Calculated properties

crystal, symmetry, system, functional, remark, result
In₂AlGaO₆, "R3, rhombohedral", under biaxial strain of -1% in the (0001) plane, DFT (PBE), without LO-TO splitting, ω_max(Γ) 643 cm⁻¹
NaCrTeS₄, "P2/m, monoclinic", -, DFT (PBEsol), doubtful, electron effective mass m* 0.38 m_0
zincblende CdO, -, -, PBEsol+D3, -, shear modulus (VRH average) 15.81 GPa; polycrystalline Young's modulus (Hill) 45.29 GPa; elastic constant C44 28.15 GPa
Sn2GeSiO8, P2, -, HSE06@PBE, -, theoretical band-gap energy 4.0 eV
YLuAl₂O₆, "P3̄m1, trigonal", under biaxial strain of -3.6% in the (0001) plane, DFT (PBEsol), -, cell parameter a 3.275 Å; cell parameter along the c axis 11.81 Å; crystal density 6.264 g cm⁻³; average nearest-neighbor distance 1.927 Å; minimum first-shell distance around Lu 2.169 Å; maximum distance from Lu to its first-shell neighbors 2.169 Å
BaZrTi2O7, Imma, -, rigid-ion Morse (force field), -, atomic volume 13 Å3/atom
CdZnHg₂Te₄, "P4̄2m, tetragonal", +3% [001] uniaxial strain, DFT (PBEsol), without LO-TO splitting, ω_max(Γ) 168 cm⁻¹
Ba₂ZnBi₂, "Ibam, orthorhombic", -, PBE+D4, doubtful: it includes the strain energy of another functional's geometry, E_f -0.7 eV/atom
SnSi3O8, Fmm2, -, rSCAN, doubtful: it includes the strain energy of another functional's geometry, E_f -2.5 eV/atom
Au2AgIn, P-6m2, -, DFT (PBEsol), -, DOS within ~0.2 eV of EF 0.286 states/eV per atom
NaNbV₂O₈, "Pmmn, orthorhombic", -, r2SCAN meta-GGA, -, highest spin magnetic moment among all atomic sites 0.000 μ_B
Mg₂SSe, "Cm, monoclinic", -, SCAN, -, electron effective mass m* 0.25 m_0
Mn₆PtNiN₂, "P4/mmm, tetragonal", under biaxial strain of -2.4% in the (001) plane, r2SCAN+rVV10, -, atomic volume 10 Å3/atom
Ti₂Ni₂GeSi, "P2₁/m, monoclinic", "biaxially strained by +1% in the (010) plane, cell otherwise fixed", r2SCAN meta-GGA, -, average nearest-neighbor distance 2.421 Å; minimum first-shell distance around Ni 2.296 Å; maximum distance from Ni to its first-shell neighbors 3.026 Å
FeCo9, P-6m2, -, DFT (PBE), -, cell parameter a 2.490 Å; cell parameter along the c axis 20.29 Å; crystal density 8.939 g cm⁻³; average nearest-neighbor distance 2.470 Å; minimum first-shell distance around Co 2.464 Å; maximum distance from Co to its first-shell neighbors 2.549 Å
PbGeSi₂O₈, "P3m1, trigonal", -, AM05, -, electron effective mass m* 0.55 m_0